Calculated properties

* tetragonal ruthenia (space group P42/mnm), +1% (110) biaxial strain, out-of-plane dimension fixed: PET-OMAD-S (machine-learned potential) energy relative to the unstrained cell 4.525 meV/atom, mean in-plane stress, positive in tension 6.946 GPa